A (11-20) slab of GdTlSe<sub>2</sub> (space group #166) (6.2-Å-thick slab) was studied in r2SCAN, where its conduction band minimum below the vacuum level equals 3.45 eV. A (100) film of CaAl2Se4 (about 7 Å thick (on the ordered crystal's own axes)) was studied in TASK, where its conduction band minimum below the vacuum level equals 1.97 eV.